[DFT-PBE] disilicon carbide (Si2C) (Imm2), (1 0 0) slab, 4.8 Å thin film: DOS near EF (about ±0.2 eV) = 0.519 states/eV per atom
[PET-OMat-S (machine-learned potential)] WSiC2 (P63mc): c44 = 69.50 GPa
[HSE03] Sc2TiSiO7 (Cm), (0 1 0) slab, 4.3 Å thin film: electron affinity χ = 1.51 eV
[LDA+U] VCrO2Cl2 (Pmm2), two-dimensional (2D) nanosheet, 2-layer slab (remark: doubtful): E_vac − E_VBM = 6.38 eV
[DFT-PBEsol] rock-salt barium sulfide (Fm-3m), Ba_i (q = 0), calculated in a cell of 32 atoms (remark: doubtful: a missing or small moment may come from starting with too little spin, or none): total spin moment per cell = 0.000 Bohr magnetons, largest on-site spin moment = 0.000 Bohr magnetons
[HSE03] tungsten disulfide (WS2), Mo_W in a sheet, substitution level 1/12: calculated largest spacing between adjacent energy levels near the Fermi level = 2.119 eV, calculated energy of the lowest unoccupied state relative to the highest occupied state = 2.119 eV
[DFT-PBEsol] barium platinum silicide (BaPtSi), slab cut parallel to the (001) plane, film thickness ~10 Å, plane indexed on the ordered lattice, Ga replacing the outermost Pt atoms: average nearest-neighbour interatomic distance = 2.631 Å, thickness between the outermost atoms = 8.689 Å, nearest-neighbour distance from a substitution site to the rest of the slab = 2.360 Å
[DFT (LDA)] epsilon-Au3In, V_Au (q = 0) (site 1 of 2), calculated in a cell of 32 atoms: DOS near EF (about ±0.4 eV) = 0.302 states/eV per atom
[DFT (LDA)] ordered W0.5Mo0.5SSe (Cm), two-dimensional (2D) nanosheet, layer number N = 1: electron affinity χ = 4.25 eV
[DFT-r2SCAN] Ba3Al2Si2 (Immm), (010) surface, 12.5 Å film: DOS near EF (about ±0.2 eV) = 0.601 states/eV per atom
[DFT-r2SCAN] Na2PdI2Br4 (I4/mmm) (remark: doubtful): hole effective mass (harmonic mean over directions) = 0.909 m0
[DFT-PBE] Ga4P3N (P-43m): atomic volume = 18.3 A^3/atom